DFT results

EAM (force field) gives tetragonal TiMoAl6 (P4/mmm) (+1% strain applied along the [001] axis) (remark: doubtful: it relaxed to a cell whose proportions differ from the given one's by over 8%) a volume of 17.1 Å³/atom. PBE+D4 gives rhombohedral magnesium silicon nitride (MgSiN2) (R3m) a volume of 11.0 Å³/atom. PBE gives monoclinic In4GaAlP6 (Cm) a volume of 24.6 Å³/atom. PET-OMat-S (machine-learned potential) predicts that monoclinic ordered W0.25Mo0.75N (P2/m) has a volume of 10.1 Å³/atom.